Compound	Theory	Remark	Result
the gas-phase dissociative ionization e⁻ + Zn(NHtBu)2 → Zn(NHtBu) + NHtBu⁺ (rearranged) + 2 e⁻	PBE0-D3(BJ)//ωB97X-D3(BJ)	not checked against measurements	0 K thermochemical limit for the reaction 8.20 eV
deposition of Mo(s) from MoCl₅(g) and 5/2 HCOOH(g), releasing 5/2 CO₂(g) and 5 HCl(g)	r2SCAN+rVV10//rev-vdW-DF2	this method missed its lab check, putting depositions too far uphill	reaction energy (electronic) 0.95 eV; free energy of reaction, ΔGr, at 200 °C and a partial pressure of 1 bar for each gas -1.84 eV; free energy of reaction, ΔGr, at 300 °C and a partial pressure of 1 bar for each gas -2.32 eV; free energy of reaction, ΔGr, at 400 °C and a partial pressure of 1 bar for each gas -2.81 eV